DFT results

At the a mean-field microkinetic model on optB88-vdW//rev-vdW-DF2 (worse than guessing on published processes) level, thermal ALD of Rh on Rh(111) from RhCp(CO)2, then O2 (doses: 10 Pa for 2 s then 100 Pa for 10 s, with 5 s purges) (remark: this model missed its lab check; the model has no sink for the precursor's carbon, so any that stays limits growth; self-limited growth) shows a net Rh growth per cycle (200 °C) of 11 atoms/nm², a net Rh growth per cycle (300 °C) of 7.2 atoms/nm² and a net Rh growth per cycle (400 °C) of 4.9 atoms/nm².